Calculated properties

formula, theory, remark, reaction energy (each species adsorbed separately) [eV]
HfNF2(a) → HfNF(a) + F(a) on HfN(100)-Hf/N, r2SCAN+rVV10//rev-vdW-DF2, this method puts whole depositions too far uphill, 0.27